DFT results

[r²SCAN] Hf6CN2 [P-31m]: rigidity modulus = 73.5 GPa, modulus of elasticity = 193 GPa, Poisson's ratio ν = 0.31, density ρ = 13 g/cc, modulus of hydrostatic compression = 172 GPa, elastic anisotropy index Aᵁ = 5.1
[r²SCAN] ordered Ta0.5Nb0.5Mo [P4/mmm]: rigidity modulus = 78.7 GPa, modulus of elasticity = 212 GPa, Poisson's ratio ν = 0.35, density ρ = 11.6 g/cc, modulus of hydrostatic compression = 234 GPa, elastic anisotropy index Aᵁ = 0.65
[r²SCAN] Sr2Ga2O5 [Pbca]: rigidity modulus = 44.9 GPa, modulus of elasticity = 113 GPa, Poisson's ratio ν = 0.26, density ρ = 5.08 g/cc, modulus of hydrostatic compression = 78.8 GPa, elastic anisotropy index Aᵁ = 0.52
[r²SCAN] MgAlO(PO4) [P21/c]: rigidity modulus = 52.6 GPa, modulus of elasticity = 135 GPa, Poisson's ratio ν = 0.29, density ρ = 2.78 g/cc, modulus of hydrostatic compression = 104 GPa, elastic anisotropy index Aᵁ = 0.46; vs measured: MgAlO(PO4) (α, monoclinic): density = 2.71 g/cm³ (calculated from X-ray cell)